Calculated properties

Crystal  System  Method  Remark  Result
S vacancy with 2 F atoms added near the interface between amorphous Al₂O₃ and monolayer MoS₂  1.5 Å into the monolayer MoS2 from interface 1  r2SCAN+rVV10  one site in one model; one charge is only metastable; includes a wider rearrangement of the stack; an unsure charge correction; its depth differs with its charge; the same calculation in HSE06 missed its lab check  -1/-2 transition energy above the valence-band top of single-layer MoS₂ 1.78 eV
interstitial oxygen near the interface between amorphous SiO₂ and monolayer MoS₂  7.8 Å into the amorphous SiO2 from interface 2, bonded to 1 O + 1 Si at charge 0, bonded to 2 Si at charge -2  HSE06+D3(BJ)  one site in one model; a metastable level; this method missed its lab check  0/-1 transition energy above the valence-band top of single-layer MoS₂ 1.24 eV; thermodynamic (0/-1) charge-state transition level below the CB minimum of single-layer MoS₂ 0.88 eV; Et − Ev (0/-1), a-SiO₂ 3.98 eV; trap depth below the conduction band of amorphous SiO₂, 0/-1 transition 3.50 eV; -1/-2 transition energy above the valence-band top of single-layer MoS₂ 0.82 eV; thermodynamic (-1/-2) charge-state transition level below the CB minimum of single-layer MoS₂ 1.30 eV